Computed values

HSE gives the HfO₂/Si(001) interface with As substituting the Si of a dangling bond backed by two Si and one O (d = 0.5 Å into Si, interface 1: upper Si(001)/HfO₂) (remark: one site in one model; a metastable level; this method missed its lab check) a 0/-1 CTL with respect to the VBM of Si of 0.97 eV and a -1/-2 CTL with respect to the VBM of Si of 0.93 eV.
r²SCAN gives a Si vacancy near the interface of Si4O5N2 on Si(001) (7.7 Å into the Si from interface 1, at a site bonded to 4 Si) (remark: one site in one model; one charge is only metastable; the same calculation in HSE06 missed its lab check) a -1/-2 CTL with respect to the VBM of Si of 0.82 eV.